DFT results

## copper magnesium oxide (CuMg4O5) (space group I4/m)
r2SCAN+U results
magnetic moment per atom: 0.0 Bohr magnetons per atom